With HSE06 + SOC, we obtain for monoclinic SnCdAg2Te3S (Cm) a σ/τ (undoped, 300 K) of 1.4e-05 ×10¹⁸ per Ω m s, a σ/τ (undoped, 600 K) of 0.010 ×10¹⁸ per Ω m s and a σ/τ (undoped, 900 K) of 0.13 ×10¹⁸ per Ω m s.
Calculations on tetragonal AlMnAg2Se4 (I-4) with r2SCAN+rVV10 yield a square root of the per-axis mean-square displacement (MSD) of Ag at 0 K of 0.055 Å, a square root of the per-axis mean-square displacement (MSD) of Mn at 0 K of 0.052 Å, a square root of the per-axis mean-square displacement (MSD) of Al at 0 K of 0.056 Å and a square root of the per-axis mean-square displacement (MSD) of Se at 0 K of 0.049 Å.
With r2SCAN+U, we obtain for Mn3B7O13F (R3c) an average self-force constant of Mn of 145 N/m, an average self-force constant of B of 546 N/m, an average self-force constant of O of 422 N/m and an average self-force constant of F of 72 N/m.
With r2SCAN+U and HSE06, we obtain for triclinic MoV2SiO6 (P1) a total (electronic + ionic) dielectric constant of 11.8.
Calculations on monoclinic EuKSiS4 (P21) (300 K) with DFT-r2SCAN yield a κ-weighted median phonon group velocity for transport along the most conductive direction of 1.7 km s⁻¹ and a median phonon lifetime (heat-carrying modes, κ_max direction) of 6.5 ps.
Calculations on electrons as charge carriers in icosahedral boron arsenide (B6As) with HSE06 + SOC yield a largest ratio of power factor to scattering time at room temperature of 11 ×10¹⁰ W/(m K² s), a largest ratio of power factor to scattering time at 600 K of 32 ×10¹⁰ W/(m K² s) and a largest ratio of power factor to scattering time at 900 K of 62 ×10¹⁰ W/(m K² s).
Calculations on cotunnite-type CaH2 (Pnma) with DFT-r2SCAN yield a square root of the a-axis mean-square displacement of Ca at 298 K of 0.090 Å, an rms displacement u_rms of Ca along [010] at T = 298 K of 0.090 Å, an rms displacement of Ca along c at 298 K of 0.092 Å, a square root of the a-axis mean-square displacement of H at 298 K of 0.158 Å, an rms displacement u_rms of H along [010] at T = 298 K of 0.158 Å and an rms displacement of H along c at 298 K of 0.154 Å.
With DFT-r2SCAN, we obtain for φ-AgIn2 (I4/mcm) (remark: without LO-TO splitting) a highest phonon wavenumber at q = 0 (without LO–TO splitting) of 170 cm^-1.
Calculations on Ba2Si3O8 (P21/c) with DFT-r2SCAN yield a largest phonon frequency in the Brillouin zone of 1163 cm^-1, a phonon band center of 452 cm^-1, a ΘD from the first moment of the phonon DOS of 867 K, a max. phononic bandgap width of 140 cm^-1, a vibrational energy at 0 K of 84.1 meV atom⁻¹ and a specific heat at constant volume at 298 K of 0.452 J/g·K.
Calculations on triclinic Ni2CuTeO6 (P1) (300 K) with r2SCAN+U yield a median mean free path of heat-carrying phonons of 51 nm, a median speed of heat-carrying phonons of 3.4 km s⁻¹ and a median phonon lifetime (heat-carrying modes) of 13 ps.
Calculations on Mg2FeH6 (Fm-3m) with DFT-r2SCAN yield a hole Fröhlich polaron binding energy of 409 meV and an electron polaron binding energy (Fröhlich model) of 127 meV.
Calculations on monoclinic BeMgS2 (Cm) with DFT-HSE06 yield a clamped-ion dielectric permittivity ε(∞) of 4.33, an optical refractive index of 2.08, an optical anisotropy Δn of 0.011, a sub-gap reflectivity R of 0.123 and a clamped-ion polarisability of 9.14 Å³ per formula unit.
With HSE06 + SOC, we obtain for mobile holes (h⁺) in monoclinic KBN2H6 (P21) (remark: The holes are so heavy that they may hop rather than move in bands, which the calculation assumes) a S (600 K, doping 1e+18 cm⁻³) of 834 μV K⁻¹, a S (600 K, doping 1e+19 cm⁻³) of 636 μV K⁻¹, a S (600 K, doping 1e+20 cm⁻³) of 437 μV K⁻¹ and a S (600 K, doping 1e+21 cm⁻³) of 240 μV K⁻¹.
Calculations on BaMg2Ga2N4 (Cm) with DFT-r2SCAN yield an atomic volume of 13.4 Å³ per atom.
Calculations on Mg2Mn3O8 (C2/m) with r2SCAN+U yield a specific heat at constant volume at 298 K of 0.667 J/g·K.
With r2SCAN+rVV10, we obtain for NiC6N2H4Br2 (Pmc21) a magnetic moment per atom of 0.13 μB per atom.
With r2SCAN + SOC, we obtain for electrons in Cs3OCl (Pnma) a S (900 K, doping 1e+18 cm⁻³) of -532 μV K⁻¹, a S (900 K, doping 1e+19 cm⁻³) of -336 μV K⁻¹, a S (900 K, doping 1e+20 cm⁻³) of -165 μV K⁻¹ and a S (900 K, doping 1e+21 cm⁻³) of -74 μV K⁻¹.
With r2SCAN + SOC, we obtain for tetragonal IrLaGe3 (I4mm) (remark: The undoped crystal's own electrons and holes change the coefficient by 10 μV/K or more up to 10²¹ per cm³ at 300 K, up to 10²¹ at 600 K and up to 10²¹ at 900 K, and the second set's often at heavier doping and lower temperature too. Those values hang on the overlap, and on giving electrons and holes the same relaxation time. HSE06 gives these bands no gap) an intrinsic Seebeck coefficient at room temperature of 2 μV K⁻¹, an intrinsic Seebeck coefficient at 600 K of 4 μV K⁻¹ and an intrinsic Seebeck coefficient at 900 K of 4 μV K⁻¹.
With DFT-r2SCAN, we obtain for Ba2Ru2As2N (C2/m) an electron-phonon interaction constant λel-ph of 0.47, a share of the total EPC constant due to the three lowest-frequency phonon branches of 14 %, a superconducting Tc of 1.0 K, a Tc^aniso of 1.1 K, a Tc^McMillan of 1.2 K and a Tc (Allen-Dynes) of 1.3 K.
Calculations on electrons as charge carriers in portlandite slaked lime with HSE06 + SOC yield a S (600 K, doping 1e+18 cm⁻³) of -492 μV K⁻¹, a S (600 K, doping 1e+19 cm⁻³) of -297 μV K⁻¹ and a S (600 K, doping 1e+20 cm⁻³) of -123 μV K⁻¹.
Calculations on orthorhombic HfAgYS4 (Imma) with DFT-r2SCAN (remark: without LO-TO splitting) yield a highest phonon wavenumber at q = 0 (without LO–TO splitting) of 349 cm^-1.
Calculations on orthorhombic Al2BaSe2S2 (Cccm) with r2SCAN+rVV10 yield a square root of the per-axis mean-square displacement (MSD) of Ba at 0 K of 0.042 Å, a square root of the per-axis mean-square displacement (MSD) of Al at 0 K of 0.053 Å, a square root of the per-axis mean-square displacement (MSD) of Se at 0 K of 0.045 Å and a square root of the per-axis mean-square displacement (MSD) of S at 0 K of 0.055 Å.
Calculations on monoclinic TaLaN3 (Cm) with DFT-r2SCAN yield a single-crystal elastic constant C46 of 7.1 GPa.
Calculations on monoclinic Y2(CN2)3 (yttrium carbodiimide) (C2/m) with DFT-r2SCAN yield an average electronic dielectric constant of 4.20, an isotropic average of the static dielectric tensor of 10.5, a mean polar optical phonon energy of 59 meV and a mean phonon energy of 74 meV.